First-principles data

When a defect pair of the H interstitial and a Zn substitutional on Al in wurtzite AlN [#186] (charge -1, spin 1/2, about Cs symmetry, nucleus: Zn with 4 N at 2.01 to 2.04 Å, part of the defect, 2.37 Å from the atom with the most spin) is calculated with r2SCAN on HSE06 geometries (remark: this charge is never the stable one), the C<sub>Q</sub>(⁶⁷Zn) is -3.35 MHz and the Voronoi spin population of the atom is 0.000 electrons.